Computed values

At the r²SCAN level, the F_O defect in a-In-Zn-O (In/Zn = 1/5) (remark: a learned potential made the glass; not checked against measurements; some of its traps are shallow in r2SCAN, and may ionise in a larger cell) shows a standard deviation over sites of the transition level (+1/-1) of 0.28 eV.

At the HSE06 level, interstitial H in amorphous In-Ga-Sn-Zn oxide (In:Ga:Sn:Zn = 2:1:1:2) (remark: a learned potential made the glass; not checked against measurements; the RPA puts such levels lower in energy) shows a standard deviation over sites of the transition level (+1/-1, counting only the hydride at -1) of 0.16 eV.

At the r²SCAN level, oxygen vacancy in amorphous In–Sn–Zn–O (In:Sn:Zn = 1:1:1) (remark: a learned potential made the glass; not checked against measurements; the RPA puts such levels lower in energy; leaves out sites that trap nothing; some of its traps are shallow in r2SCAN, and may ionise in a larger cell) shows a standard deviation over sites of the transition level (+2/0) of 0.40 eV, a standard deviation over sites of the transition level (+2/0, after any downhill hop at each charge) of 0.31 eV and a standard deviation over sites of the transition level (+2/0, with both charges kept at one site) of 0.33 eV.

At the r²SCAN level, an O vacancy with one H inside, in amorphous InSbO (cation ratio In:Sb = 5:1) (remark: a learned potential made the glass; not checked against measurements; the RPA puts such levels lower in energy; some of its traps are shallow in r2SCAN, and may ionise in a larger cell) shows a standard deviation over sites of the transition level (+1/-1) of 0.09 eV and a standard deviation over sites of the transition level (+1/-1, after any downhill hop at each charge) of 0.20 eV.

At the r²SCAN level, interstitial hydrogen in amorphous indium titanium oxide (In:Ti = 5:1) (remark: a learned potential made the glass; not checked against measurements; the RPA puts such levels lower in energy; single trapped electrons weren't searched, and may be lower in hybrids) shows a standard deviation over sites of the transition level (+1/-1, counting only the hydride at -1) of 0.16 eV.

According to DD-PBE0, O interstitial in amorphous In-Ga-Zn-O (In:Ga:Zn = 10:1:1) (remark: a learned potential made the glass; not checked against measurements, and a related check on crystals missed) has a standard deviation over sites of the transition level (0/-2) of 0.19 eV and a standard deviation over sites of the transition level above valence band (0/-2) of 0.18 eV.

According to DD-PBE0, N on O's site in amorphous In-Zn oxide (In:Zn = 1:2) (remark: a learned potential made the glass; not checked against measurements, and a related check on crystals missed; a single hole may be bound too weakly) has a standard deviation over sites of the transition level (+1/0) of 0.41 eV and a standard deviation over sites of the transition level above valence band (+1/0) of 0.42 eV.

According to HSE06, oxygen interstitial (O_i) in a-InGaZnO$_{4}$ quenched at a rate of 3 K/ps (remark: a learned potential made the glass; not checked against measurements, and a related check on crystals missed) has a standard deviation over sites of the transition level (0/-2) of 0.20 eV and a standard deviation over sites of the transition level above valence band (0/-2) of 0.18 eV.

At the HISS level, H interstitial in amorphous In-Mg-Zn-O (In:Mg:Zn = 3:1:2) (remark: a learned potential made the glass; not checked against measurements; some of its traps are shallow in r2SCAN, and may ionise in a larger cell) shows a standard deviation over sites of the transition level (+1/-1) of 0.29 eV and a standard deviation over sites of the transition level (+1/-1, after any downhill hop at each charge) of 0.30 eV.

At the r²SCAN level, interstitial hydrogen in amorphous indium silicon oxide (In:Si = 5:1) (remark: a learned potential made the glass; not checked against measurements; the RPA puts such levels lower in energy; some of its traps are shallow in r2SCAN, and may ionise in a larger cell) shows a standard deviation over sites of the transition level (+1/-1) of 0.17 eV and a standard deviation over sites of the transition level (+1/-1, after any downhill hop at each charge) of 0.21 eV.

According to HSE06 (relaxed in HSE06), H interstitial in amorphous In-Si-Zn-O (In:Si:Zn = 3:1:2) (remark: a learned potential made the glass; not checked against measurements; the RPA puts such levels lower in energy) has a standard deviation over sites of the transition level (+1/-1, counting only the hydride at -1) of 0.29 eV.

According to HISS, H interstitial in amorphous Al-Sn-Zn-O (Al:Sn:Zn = 1:2:4) (remark: a learned potential made the glass; not checked against measurements; some of its traps are shallow in r2SCAN, and may ionise in a larger cell) has a standard deviation over sites of the transition level (+1/-1) of 0.31 eV and a standard deviation over sites of the transition level (+1/-1, after any downhill hop at each charge) of 0.35 eV.